formula  case  theory  result
first transition state in the aqueous cleavage of the Si-As bond of Si(OH)3-AsH2 (a cluster model of arsenic-doped silicon) by HF2⁻  3 further explicit waters, etchant at 1 mol/L, associative path; at this point: Si-F forms  B3LYP-D4/C-PCM  distance between the central Si and the leaving As 2.364 Å; magnitude of the imaginary frequency ν‡ 134 1/cm; silicon–fluorine separation along the forming bond 2.418 Å; entering group–reaction centre–leaving group angle 82 °
the second transition state in the aqueous oxidation of the Si-As bond of SiH2(OH)-AsH2 (a cluster model of arsenic-doped silicon) by H2O2  3 further explicit waters, etchant at 1 mol/L, multistep oxidation; at this point: As-O forms, Si-As breaks, O-O breaks and 2 H transfers  B3LYP-D4/C-PCM  distance between the central Si and the leaving As 2.563 Å; magnitude of the imaginary frequency ν‡ 287 1/cm
second transition state in the aqueous oxidation of the Si-As bond of Si(OH)3-AsH2 (a cluster model of arsenic-doped silicon) by HO2⁻  3 further explicit waters, etchant at 1 mol/L, multistep oxidation; at this point: As-O forms, Si-As breaks, O-O breaks and H transfer  B3LYP-D4/C-PCM  distance between the central Si and the leaving As 2.647 Å; magnitude of the imaginary frequency ν‡ 360 1/cm